Computed values

With r²SCAN+rVV10, we obtain for the initially bare monoclinic WO3 (001) surface after exchanging 1.8 O nm⁻² for 2 Br apiece (periodic surface cell, 1.08 nm² in area) a ⟨q_Bader⟩, added Br, CN_W = 1 of -0.40 e and an average Br-W distance for added Br with 1 bonded W neighbors of 2.477 Å.

With r²SCAN+rVV10, we obtain for 4H-SiC(11-20), originally bare, with an adsorbed HBr density of 3.7 nm⁻² (periodic surface cell, 1.07 nm² in area) a ⟨q_Bader⟩, added Br, CN_Si = 1 of -0.72 e and an average Br-Si distance for added Br with 1 bonded Si neighbors of 2.253 Å.

With r²SCAN+rVV10, we obtain for AlN(0001) with 0.75 ML F (relative to top-layer Al) and 6.0 HF nm⁻² adsorbed (periodic surface cell, 1.00 nm² in area) (remark: a rebuilt layer, which a real surface needn't reach; the polar slab has an unscreened field) a ⟨q_Bader⟩, added H, CN_N = 1 of 0.41 e and an average H-N distance for added H with 1 bonded N neighbors of 1.023 Å.

With r²SCAN+rVV10, we obtain for initially bare In0.5Ga0.5As(110), after adsorbing 11.0 Cl per nm² (1.46 nm² cell) (remark: a rebuilt layer, which a real surface needn't reach; the alloy is an ordered stand-in) an average Bader charge of added Cl bonded to 2 In, at least one of which lies more than 0.6 Å above it of -0.60 e and an average bond distance r(Cl–In) for added Cl located more than 0.6 Å below the topmost of its 2 bonded In of 2.554 Å.

Calculations on Br-adsorbed Pd(111) (θ = 7.6 Br/nm², initially adsorbate-free surface) (periodic surface cell, 0.79 nm² in area) with r²SCAN+rVV10 (remark: a rebuilt layer, which a real surface needn't reach; its electronic state is in doubt; r2SCAN+rVV10's magnetism here may be an artefact) yield a ⟨q_Bader⟩, added Br, CN_Pd = 3 of -0.27 e and an average Br-Pd distance for added Br with 3 bonded Pd neighbors of 2.611 Å.

With r²SCAN+rVV10, we obtain for β-Si3N4(0001) with 6.0 OH and 6.0 NH per nm², after adsorbing 5.3 HF per nm² (1.50 nm² cell) (remark: a rebuilt layer, which a real surface needn't reach; the starting surface has a lower form) a ⟨q_Bader⟩, added H, CN_N = 1 of 0.41 e and an average H-N distance for added H with 1 bonded N neighbors of 1.013 Å.

With r²SCAN+rVV10, we obtain for the clean GaAs(110) surface after uptake of 4.4 F atoms/nm² (periodic surface cell, 1.35 nm² in area) (remark: a rebuilt layer, which a real surface needn't reach) a ⟨q_Bader⟩, added F, CN_Ga = 2 of -0.78 e and an average F-Ga distance for added F with 2 bonded Ga neighbors of 1.934 Å.

Calculations on initially bare rutile-phase GeO2(110) with O replaced by Cl (2 Cl per O) at an areal density of 5.6 O nm⁻² (periodic surface cell, 1.07 nm² in area) with r²SCAN+rVV10 (remark: a rebuilt layer, which a real surface needn't reach; sensitive to the slab's thickness) yield a ⟨q_Bader⟩, added Cl, CN_Ge = 1 of -0.50 e and an average Cl-Ge distance for added Cl with 1 bonded Ge neighbors of 2.116 Å.

With r²SCAN+rVV10, we obtain for initially bare rutile SnO2(110), after replacing 4.7 O per nm² by 2 Br each (1.29 nm² cell) (remark: sensitive to the slab's thickness) a ⟨q_Bader⟩, added Br, CN_Sn = 2 of -0.46 e and an average Br-Sn distance for added Br with 2 bonded Sn neighbors of 2.596 Å.

With r²SCAN+rVV10, we obtain for initially bare α-Al2O3(1-102), after adsorbing 1.6 HBr per nm² (1.22 nm² cell) a ⟨q_Bader⟩, added H, CN_O = 1 of 0.61 e and an average H-O distance for added H with 1 bonded O neighbors of 0.994 Å.

With r²SCAN+rVV10, we obtain for initially bare tetragonal SrTiO3(001), TiO2-ended, after replacing 7.4 O per nm² by 2 Cl each (1.21 nm² cell) (remark: a rebuilt layer, which a real surface needn't reach) a ⟨q_Bader⟩ of added Cl with 1 Sr and 1 Ti neighbours of -0.65 e, a mean Cl–Sr interatomic distance for added Cl bonded to 1 Sr and 1 Ti of 3.004 Å and an avg. Cl–Ti bond length, added Cl coordinated by 1 Sr and 1 Ti atoms of 2.316 Å.

Calculations on fluorinated anatase TiO2(101) (5.2 nm⁻² terminal F, 5.2 nm⁻² bridging F) after O→F exchange of 3.4 O nm⁻², 2 F per O (periodic surface cell, 1.16 nm² in area) with r²SCAN+rVV10 (remark: a rebuilt layer, which a real surface needn't reach) yield a ⟨q_Bader⟩, added F, CN_Ti = 1 of -0.57 e and an average F-Ti distance for added F with 1 bonded Ti neighbors of 1.743 Å.

Calculations on α-quartz SiO2(10-10) with 7.6 vicinal silanols per nm², after adsorbing 0.8 HF per nm² (periodic surface cell, 1.31 nm² in area) with r²SCAN+rVV10 yield a ⟨q_Bader⟩, added F, CN_Si = 1 of -0.88 e and an average F-Si distance for added F with 1 bonded Si neighbors of 1.591 Å.